{"compound": "TiTaCV", "space_group": "R3m", "method": "MACE-MPA-0 (machine-learned potential)", "lowest optical phonon at the zone centre (negative if imaginary) [cm⁻¹]": 69.50}
{"compound": "rutile-type VF2", "method": "PBE+U", "lowest optical phonon at the zone centre (negative if imaginary) [cm⁻¹]": 20.03}
{"compound": "ordered Hg0.75Zn0.25Te", "space_group": "P-4m2", "system": "(001)-plane biaxial strain: +1.2%", "method": "PET-OMAD-S (machine-learned potential)", "lowest optical phonon at the zone centre (negative if imaginary) [cm⁻¹]": 14.21}
{"compound": "yttrium scandium gallium nitride (YSc3GaN5)", "space_group": "R3m", "system": "at the lattice parameters of YSc3InN5", "method": "PET-OMat-S (machine-learned potential)", "lowest optical phonon at the zone centre (negative if imaginary) [cm⁻¹]": 28.59}
{"compound": "Ni2SnBi intermetallic", "space_group": "P-6m2", "method": "MACE-MPA-0 (machine-learned potential)", "lowest optical phonon at the zone centre (negative if imaginary) [cm⁻¹]": 106.7}
{"compound": "Au3Bi2 intermetallic", "space_group": "P-3m1", "method": "PET-OMAD-S (machine-learned potential)", "remark": "doubtful: it relaxed to a cell whose proportions differ from the given one's by over 8%", "lowest optical phonon at the zone centre (negative if imaginary) [cm⁻¹]": 51.94}
{"compound": "antifluorite Li2O", "method": "GGA-PBEsol", "lowest optical phonon at the zone centre (negative if imaginary) [cm⁻¹]": 450.5}
{"compound": "ordered PdSi0.25Ge0.75", "space_group": "Pm", "method": "PET-OMat-S (machine-learned potential)", "lowest optical phonon at the zone centre (negative if imaginary) [cm⁻¹]": 83.19}
{"compound": "cesium silver sulfide (Cs3AgS)", "space_group": "P6_3/mmc", "method": "SevenNet-l3i5 (machine-learned potential)", "remark": "doubtful: it relaxed to a cell whose proportions differ from the given one's by over 8%", "lowest optical phonon at the zone centre (negative if imaginary) [cm⁻¹]": -36.67}
{"compound": "Zn6SeS2Te3", "space_group": "P31m", "system": "(0001)-plane biaxial strain: -0.8%", "method": "GGA-PBEsol", "lowest optical phonon at the zone centre (negative if imaginary) [cm⁻¹]": 46.74}
{"compound": "ordered AlP0.5As0.5", "space_group": "Cm", "method": "GFN1-xTB (tight binding)", "lowest optical phonon at the zone centre (negative if imaginary) [cm⁻¹]": 58.02}
{"compound": "Cu2NiPb intermetallic", "space_group": "Fm-3m", "method": "SevenNet-l3i5 (machine-learned potential)", "lowest optical phonon at the zone centre (negative if imaginary) [cm⁻¹]": 74.78}
{"compound": "VSi2C2Sn", "space_group": "P3m1", "method": "MACE-MPA-0 (machine-learned potential)", "lowest optical phonon at the zone centre (negative if imaginary) [cm⁻¹]": -50.01}
{"compound": "RbYOTe", "space_group": "Pmm2", "system": "(001)-plane biaxial strain: -2.25%", "method": "GGA-PBE", "lowest optical phonon at the zone centre (negative if imaginary) [cm⁻¹]": 43.43}
{"compound": "Al4P2AsSb", "space_group": "Pmm2", "system": "+1.5% uniaxial strain along [001]", "method": "SevenNet-0 (machine-learned potential)", "lowest optical phonon at the zone centre (negative if imaginary) [cm⁻¹]": 73.22}
{"compound": "Sn3Pb3Si2", "space_group": "P3m1", "method": "PET-OMAD-S (machine-learned potential)", "lowest optical phonon at the zone centre (negative if imaginary) [cm⁻¹]": 15.85}
{"compound": "Ga4Al4N7As", "space_group": "Cm", "method": "PET-OMat-S (machine-learned potential)", "lowest optical phonon at the zone centre (negative if imaginary) [cm⁻¹]": 83.57}
{"compound": "C40 CrSi2", "space_group": "P6_222", "system": "uniaxial strain ε = +2% along [0001]", "method": "GGA-PBEsol", "lowest optical phonon at the zone centre (negative if imaginary) [cm⁻¹]": 203.9}
{"compound": "NaSr2O6Br", "space_group": "Fm-3m", "method": "GGA-PBEsol", "lowest optical phonon at the zone centre (negative if imaginary) [cm⁻¹]": -110.9}
{"compound": "Ag3In intermetallic", "space_group": "P-3m1", "method": "LDA", "lowest optical phonon at the zone centre (negative if imaginary) [cm⁻¹]": 53.34}
{"compound": "cadmium zinc sulfide (Cd2ZnS3)", "space_group": "P3m1", "method": "GGA-PBEsol", "lowest optical phonon at the zone centre (negative if imaginary) [cm⁻¹]": 35.66}
{"compound": "calcite-type AlBO3", "method": "GGA-PBEsol", "lowest optical phonon at the zone centre (negative if imaginary) [cm⁻¹]": 314.1, "mean electronic relative permittivity": 3.250, "long-wavelength refractive index (mean over directions)": 1.803, "birefringence (extraordinary less ordinary index)": -0.082}
{"compound": "Cd2SSe", "space_group": "P63mc", "system": "on the lattice of Hg2SSe", "method": "SevenNet-l3i5 (machine-learned potential)", "lowest optical phonon at the zone centre (negative if imaginary) [cm⁻¹]": 30.75}
{"compound": "barium cobalt tin sulfide (BaCoSnS4)", "space_group": "I-4", "method": "SevenNet-0 (machine-learned potential)", "lowest optical phonon at the zone centre (negative if imaginary) [cm⁻¹]": -43.71}